{"compound": "HfO2 on (0001)-oriented GaN", "system": "Hf atom (bonded to 4 O at 2.04 to 2.15 Å and 2 N at 2.37 to 2.41 Å; 3.1 Å from the defect's centre; 0.9 Å into the amorphous HfO2 from the interface at the N face (000-1) of GaN) at an N dangling bond (backed by three Ga) (charge 0; spin moment 1 μB; 1.2 Å into the GaN from the interface at the N face (000-1) of GaN) in a stack", "method": "PBEsol ΔSCF on HSE06 geometries", "remark": "atoms' shifts narrowly missed their lab check; one small model of the interface; the frozen core made Hf's shifts 21% too large in test molecules", "initial-state part of the Hf 4f shift (relative to the same atom without the defect) [eV]": -0.06, "final-state (screening) part of the Hf 4f shift (relative to the same atom without the defect) [eV]": -0.03}